compound & space group & method & result \\
\hline
rhombohedral Au$_2$BiSb$_3$ & R-3, No. 148 & r2SCAN+rVV10 & interband ε$_2$ at 0.5 eV 64; interband ε$_2$ at 0.75 eV 37; interband ε$_2$ at 1 eV 31; interband ε$_2$ at 1.25 eV 39; interband ε$_2$ at 1.5 eV 42; interband ε$_2$ at 2 eV 33 \\
cubic Cu$_3$ZnTe$_4$ & P-43m, No. 215 & r²SCAN & interband ε$_2$ at 3 eV 2.3; interband ε$_2$ at 5 eV 13 \\